ordered Mg<sub>0.2</sub>Cd<sub>0.8</sub>S (R3m, no. 160), -3.6% biaxial (11-20) strain at constant perpendicular cell length by PBEsol -> energy difference ΔE with respect to the unstrained lattice 28.31 meV/atom, avg. in-plane stress (+ = tension) -5.544 GPa
Be2F3I (Cm) by r2SCAN+rVV10 -> formation energy -2.7 eV/atom
HfTiRuPtSb2 (Cc), +2.4% uniaxial strain along [010], other dimensions held by optB88-vdW -> calculated E<sub>g</sub>^dir 0.942 eV
TaZrVN3 (P3) by vdW-DF-cx (remark: doubtful: it includes the strain energy of another functional's geometry) -> formation energy -1.4 eV/atom
Mg<sub>2</sub>AsI (R3m, no. 160) by r2SCAN -> calculated band gap E<sub>g</sub> 1.7 eV
Ba2IrNiO6 (Fm-3m) by SevenNet-0 (machine-learned potential) -> volume per atom 14 Å3/atom
InZnScLu (I4/mmm, no. 139), +3% (110) biaxial strain by PET-MAD-S 1.6 (machine-learned potential) (remark: without LO-TO splitting) -> highest phonon wavenumber at q = 0 (without LO–TO splitting) 189 cm-1
ZnSiO<sub>3</sub> (R3c, no. 161) by HSE06 -> calculated band gap E<sub>g</sub> 5.8 eV